First-principles data

crystal; case; functional; remark; result
aqueous [RuF(OH)3(H2O)2] complex; octahedral structure, 2S + 1 = 3; B3LYP-D4/C-PCM with 12 explicit outer waters; -; "mean bond length from Ru to F 1.968 Å; mean bond length from Ru to hydroxide 1.934 Å; mean bond length from Ru to water 2.106 Å; number of hydrogen bonds donated to the outer waters 5; number of hydrogen bonds accepted from the outer waters 5"
aqueous [RuF(OH)2(H2O)3]⁺ ion; octahedral structure, 2S + 1 = 3; B3LYP-D4/C-PCM with 12 explicit outer waters; -; "mean bond length from Ru to F 1.902 Å; mean bond length from Ru to hydroxide 1.935 Å; mean bond length from Ru to water 2.068 Å; number of hydrogen bonds donated to the outer waters 8; number of hydrogen bonds accepted from the outer waters 3"
aqueous [RuF5(H2O)]²⁻; octahedral, doublet; B3LYP-D4/C-PCM with 12 explicit outer waters; -; "mean bond length from Ru to F 2.013 Å; mean bond length from Ru to water 2.098 Å; number of hydrogen bonds donated to the outer waters 2; number of hydrogen bonds accepted from the outer waters 9"
[RuF6]2- in aqueous media; octahedral structure, 2S + 1 = 3; B3LYP-D4/C-PCM with 12 explicit outer waters; -; "mean bond length from Ru to F 1.938 Å; number of hydrogen bonds donated to the outer waters 0.00; number of hydrogen bonds accepted from the outer waters 6"
monoanion [RuO2F(OH)2]⁻ in water solution; trigonal bipyramid, spin singlet; B3LYP-D4/C-PCM with 12 explicit outer waters; a closed shell was kept, though an open one is lower; "mean bond length from Ru to F 2.083 Å; mean bond length from Ru to oxo 1.683 Å; mean bond length from Ru to hydroxide 1.918 Å; number of hydrogen bonds donated to the outer waters 2; number of hydrogen bonds accepted from the outer waters 6"
[RuF(OH)(H2O)4]²⁺ in aqueous solution; octahedral structure, 2S + 1 = 3; B3LYP-D4/C-PCM with 12 explicit outer waters; -; "mean bond length from Ru to F 1.919 Å; mean bond length from Ru to hydroxide 1.862 Å; mean bond length from Ru to water 2.044 Å; number of hydrogen bonds donated to the outer waters 9; number of hydrogen bonds accepted from the outer waters 1"
aqueous [RuO2F(OH)(H2O)] complex; trigonal bipyramidal, triplet; B3LYP-D4/C-PCM with 12 explicit outer waters; -; "mean bond length from Ru to F 1.970 Å; mean bond length from Ru to oxo 1.711 Å; mean bond length from Ru to hydroxide 1.864 Å; mean bond length from Ru to water 2.038 Å; number of hydrogen bonds donated to the outer waters 3; number of hydrogen bonds accepted from the outer waters 3"